rev-vdW-DF2 run on InCuSc2O5 (P3m1) finished: volume = 12.4 Å³ per atom
MACE-MPA-0 (machine-learned potential) run on SnInAg2 (P21/m) (remark: doubtful: it relaxed to a cell whose proportions differ from the given one's by over 8%) finished: volume = 22.1 Å³ per atom
PET-OMat-S (machine-learned potential) run on Ni3PdPt4Pb4 (I4mm), +3% biaxial strain in the (100) plane finished: volume = 18.4 Å³ per atom
DFT-HSE06 run on PbNiH6 (R-3m) finished: volume = 9.1 Å³ per atom